{"compound": "bare Cu(111)", "system": "C atom (bonded to O and Ni) of intact adsorbed Ni(CO)4, coverage 1.14 per nm²", "method": "r2SCAN+rVV10", "d_C-O [Å]": 1.14, "d_C-Ni [Å]": 1.77, "height along the surface normal, measured from the adsorbate-free slab's topmost heavy atom [Å]": 3.9}
{"compound": "bare Al(111)", "system": "C atom (bonded to O and 2 C) of intact adsorbed hexafluoroacetylacetone (enol), coverage 0.91 per nm²", "method": "r2SCAN+rVV10", "d_C-O [Å]": 1.32, "min. C-C bond distance [Å]": 1.34, "length of the longest carbon–carbon bond [Å]": 1.51, "height along the surface normal, measured from the adsorbate-free slab's topmost heavy atom [Å]": 3.0}
{"compound": "monoclinic HfO2", "space_group": "P21/c", "system": "C on O's site next to La on Hf's site, charge -1, at a 4-fold site of O, C1 symmetry", "method": "HSE06 at r2SCAN's lattice", "d(C–O) at the defect [Å]": 1.551}
{"compound": "uncovered (0001) face of cobalt", "system": "C atom (bonded to O, and to 3 Co of the surface) of intact adsorbed CO, surface coverage 1.19 nm⁻²", "method": "r2SCAN+rVV10", "d_C-O [Å]": 1.18, "minimum C–Co bond distance to the substrate [Å]": 1.96, "maximum C–Co bond distance to the substrate [Å]": 1.99, "height along the surface normal, measured from the adsorbate-free slab's topmost heavy atom [Å]": 1.5}